Pb$_4$Ge$_7$C$_5$ (Pm, monoclinic), at the lattice parameters of Sn$_4$Ge$_7$C$_5$; r²SCAN; DOS near E$_F$ (about ±0.4 eV) 0.247 states/eV per atom
Fe7V6 (R-3m); PET-OMat-S (machine-learned potential); formation energy per atom -0.12 eV/atom